Calculations on BaRh2GeP (I4mm) with optB88-vdW yield a calculated energy band gap of 0.00 eV.
Calculations on intermetallic Ag2AuCu2 (Cm) with GGA-PBEsol yield a calculated energy band gap of 0.00 eV.
With r²SCAN, we obtain for GeS2 (Fdd2) (uniaxial strain ∥ [010]: +1.6%) a calculated energy band gap of 2.82 eV. In experiments on unstrained GeS2 (amorphous), the optical gap is 3.07 eV.
Calculations on rock-salt ScN (+4.5% uniaxial deformation along [111], cell otherwise fixed) with HSEsol yield a calculated energy band gap of 0.73 eV. As measured, unstrained ScN (Fm-3m) has a band gap of 0.9 eV.
With r²SCAN, we obtain for NbSbP2O10 (P4mm) a calculated energy band gap of 2.21 eV.
With r²SCAN, we obtain for ordered Mg0.6Zn0.4O (Immm) a calculated energy band gap of 3.38 eV.
Calculations on beryllium copper fluoride (BeCuF4) (P21/c) with HSE (remark: doubtful: two programs disagree under PBEsol) yield a calculated energy band gap of 4.75 eV.
Calculations on PbGe8Si3 (P3m1) (+1.5% shear deformation between [1-100] and [11-20]) with vdW-DF yield a calculated energy band gap of 0.00 eV.